{"compound": "HCHO(ads) → CH2(ads) + O(ads) on acetylacetonate-covered Mo(110) (2.3 ligands/nm²)", "system": "1.75 nm² cell, acac: acetylacetonate", "method": "harmonic transition-state theory on optB88-vdW//rev-vdW-DF2", "remark": "the same calculation in rev-vdW-DF2 missed its lab check on clean surfaces' barriers; the layer rearranges into a lower form than its reference; the layer has a lower arrangement that the search missed", "log10 of the reverse rate coefficient in s⁻¹ per surface site at 300 °C, for unit coverages of the reacting species": -6.7}
{"compound": "AlFI2* → AlI2* + F* on the Al-terminated NiAl(100) surface", "method": "harmonic transition-state theory on r²SCAN+rVV10//rev-vdW-DF2", "remark": "the same calculation in rev-vdW-DF2 missed its lab check on barriers; an adsorbate has partly split", "log10 of the reverse rate coefficient in s⁻¹ per surface site at 300 °C, for unit coverages of the reacting species": 7.9}